A (001)-oriented film of Rh2Ni3 (parent-cubic {110} orientation, thickness of about 13 Å, with replacement of the outermost nickel by copper) was studied in vdW-DF-cx, where its computed Eg equals 0.00 eV. Within HSE, the (10-10) surface of GaAl2C in P63/mmc (10.6 Å film) is found to have a DOS within ~0.2 eV of EF of 0.132 states/eV per atom. Within AM05, v(Se)^{0} (site 1 of 3) in triclinic NaPSe3 in P-1 (30-site supercell, all Δμ = 0 relative to the elemental phases) (remark: doubtful: it includes the strain energy of another functional's geometry) is found to have a formation energy E_f of 0.89 eV. Within HSE, a neutral P vacancy (site 6 of 6) in In2AlP3 in Pm (24-atom cell, from the pure elements) (remark: doubtful: it includes the strain energy of another functional's geometry) is found to have a formation energy E_f of 3.52 eV.